PBEsol ΔSCF on r²SCAN+rVV10 geometries predicts that a Cl atom (in Cl3Zr; bonded to Zr, and to Ti of the surface; one of 3 alike) of the adsorbed product of the step ZrCl4 → ZrCl3* + Cl* on clean (100) surface of TiN (adsorption density 0.86 nm⁻²) (remark: not checked against measurements; the product may have lower forms) has a ΔBE(Cl 2p3/2) vs. Cl bonded to Zr in ZrCl<sub>4</sub>(g) (adsorbate-free surface work function Φ added) of -3.58 eV.

HSE06 ΔSCF on r²SCAN+rVV10 geometries gives a Cl atom (in Cl3Ti; bonded to Ti; one of 2 alike) of reacted TiCl4 (split into Cl3Ti (on F, O and Zn) and Cl (on Zn)) on fluorinated wurtzite ZnO(10-10), with 11.9 F per nm² (coverage 0.75 per nm²) (remark: not checked against measurements; the surface is metastable, as it has a lower form; other products may be lower) a Cl 2p3/2 XPS chemical shift referenced to the Cl atom bonded to Ti in the free TiCl<sub>4</sub> molecule of -0.45 eV.

PBEsol ΔSCF on r²SCAN+rVV10 geometries gives a Cl atom (bonded to 2 Al of the surface) of reacted TaCl5 (split into Cl4Ta (on Al and N) and Cl (on Al)) on clean (10-10) surface of AlN (adsorption density 1.08 nm⁻²) (remark: not checked against measurements; other products may be lower) a core-level Cl 2p3/2 binding-energy shift relative to Cl bonded to Ta in gaseous TaCl<sub>5</sub>, a mean over 5 such atoms of -2.34 eV.

PBEsol ΔSCF on r²SCAN+rVV10 geometries gives a Cl atom (in Cl3Si; bonded to Si; Cl-Si 2.10 Å) of reacted SiCl4 (split into Cl3Si (on O) and Cl (on In)) on clean bixbyite In<sub>2</sub>O<sub>3</sub>(111) surface (adsorption density 0.56 nm⁻²) (remark: not checked against measurements; other products may be lower) a Cl 2p3/2 XPS chemical shift referenced to the Cl atom bonded to Si in the free SiCl<sub>4</sub> molecule of -0.99 eV.

r²SCAN ΔSCF on r²SCAN+rVV10 geometries predicts that a Cl atom (in Cl3Hf; bonded to Hf; Cl-Hf 2.38 Å; one of 2 alike) of the adsorbed product of the step S-H* + HfCl4 → S-HfCl3* + HCl on (SH + H)/Ge(100)-(2×1) (one pair per dimer, all SH on one side of the row) (adsorption density 0.78 nm⁻²) (remark: not checked against measurements; the product may have lower forms) has a Cl 2p3/2 XPS chemical shift referenced to the Cl atom bonded to Hf in the free HfCl<sub>4</sub> molecule of -2.55 eV, an initial-state contribution to the Cl 2p3/2 core-level shift relative to Cl bonded to Hf in gas-phase HfCl<sub>4</sub> of -0.76 eV and a Cl 2p3/2 BE shift due to final-state effects, referenced to Cl bound to Hf in HfCl<sub>4</sub> vapor of -1.79 eV.

PBEsol ΔSCF on r²SCAN+rVV10 geometries gives a Cl atom (bonded to Cl, and to N and Hf of the surface) of intact adsorbed Cl2 on amine-functionalized monoclinic HfO<sub>2</sub>(001) bearing 3.8 bridging NH<sub>2</sub> and 3.8 bridging OH groups per square nanometer (adsorption density 0.95 nm⁻²) (remark: not checked against measurements; the surface is metastable, as it has a lower form; at best metastable, as a reacted form is lower; a bond of the surface opens; less sure, as electrons probably drifted into a level that the hole pulls down) a Cl 2p3/2 core-level shift (CLS) from Cl bonded to Cl in the free Cl<sub>2</sub> molecule of -3.61 eV.

r²SCAN ΔSCF on r²SCAN+rVV10 geometries gives a Cl atom (in Cl3Si; bonded to Si; one of 3 alike) of reacted SiCl4 (split into Cl3Si (on Si) and Cl (on Si)) on bare Si(111), with adatoms and rest atoms (2×2) (coverage 0.65 per nm²) (remark: not checked against measurements; the real surface's full reconstruction is left out; other products may be lower) a Cl 2p3/2 XPS chemical shift referenced to the Cl atom bonded to Si in the free SiCl<sub>4</sub> molecule of -2.08 eV, an initial-state contribution to the Cl 2p3/2 core-level shift relative to Cl bonded to Si in gas-phase SiCl<sub>4</sub> of -0.24 eV and a Cl 2p3/2 BE shift due to final-state effects, referenced to Cl bound to Si in SiCl<sub>4</sub> vapor of -1.84 eV.

PBEsol ΔSCF on r²SCAN+rVV10 geometries predicts that a Cl atom (in BCl2; bonded to B; one of 2 alike) of reacted BCl3 (split into BCl2 (on C) and Cl (on C)) on clean diamond(100)-(2×1) surface with symmetric dimers (adsorption density 0.99 nm⁻²) (remark: not checked against measurements; other products may be lower) has a Cl 2p3/2 XPS chemical shift referenced to the Cl atom bonded to B in the free BCl<sub>3</sub> molecule of -1.33 eV.

RPBE ΔSCF on r²SCAN+rVV10 geometries predicts that a Cl atom (bonded to 3 Pd of the surface) of reacted SiCl4 (split into Cl3Si (on Pd) and Cl (on Pd)) on bare Pd(111) surface (adsorption density 0.95 nm⁻²) (remark: not checked against measurements; other products may be lower) has a ΔBE(Cl 2p3/2) vs. Cl bonded to Si in SiCl<sub>4</sub>(g) (adsorbate-free surface work function Φ added) of -3.43 eV.

RPBE ΔSCF on r²SCAN+rVV10 geometries gives a Cl atom (in Cl4W; bonded to W) of reacted WCl5 (split into Cl4W (on Ni and Si) and Cl (on Si)) on clean NiSi(010) surface (indexed in Pnma with b as the shortest axis) (adsorption density 0.89 nm⁻²) (remark: not checked against measurements; the thin slab distorts; the surface is metastable, as it has a lower form; other products may be lower; a charge-transfer final state, so the main line may lie higher) a ΔBE(Cl 2p3/2) vs. Cl bonded to H in HCl(g) (adsorbate-free surface work function Φ added) of -4.44 eV.

r²SCAN ΔSCF on r²SCAN+rVV10 geometries predicts that a Cl atom (bonded to Al of the surface) of reacted ZrCl4 (split into Cl3Zr (on Al and O) and Cl (on Al)) on pristine surface of amorphous Al<sub>2</sub>O<sub>3</sub> (adsorption density 0.90 nm⁻²) (remark: not checked against measurements; one small patch, and a learned potential made the glass; other products may be lower) has a Cl 2p3/2 XPS chemical shift referenced to the Cl atom bonded to Zr in the free ZrCl<sub>4</sub> molecule of -1.76 eV, an initial-state contribution to the Cl 2p3/2 core-level shift relative to Cl bonded to Zr in gas-phase ZrCl<sub>4</sub> of -1.08 eV and a Cl 2p3/2 BE shift due to final-state effects, referenced to Cl bound to Zr in ZrCl<sub>4</sub> vapor of -0.68 eV.

HSE06 ΔSCF on r²SCAN+rVV10 geometries predicts that a Cl atom (in Cl2HOV; bonded to V; one of 2 alike) of the adsorbed product of the step O-VCl3* + H2O + H2O → O-VCl2(OH)* + HCl + H2O (earlier: VCl4 binds at O-H and loses Cl as HCl) on α-cristobalite SiO<sub>2</sub>(101) surface with 4.9 single silanol groups per nm² (adsorption density 0.61 nm⁻²) (remark: not checked against measurements; the product may have lower forms) has a Cl 2p3/2 XPS chemical shift referenced to the Cl atom bonded to H in the free HCl molecule of -2.84 eV.

RPBE ΔSCF on r²SCAN+rVV10 geometries predicts that a Cl atom (in Cl3Hf; bonded to Hf, and to 3 Ta of the surface; one of 2 alike) of the adsorbed product of the step HfCl4 → HfCl3* + Cl* on bare Ta(110) surface (adsorption density 0.81 nm⁻²) (remark: not checked against measurements; the product may have lower forms) has a ΔBE(Cl 2p3/2) vs. Cl bonded to Hf in HfCl<sub>4</sub>(g) (adsorbate-free surface work function Φ added) of -1.09 eV.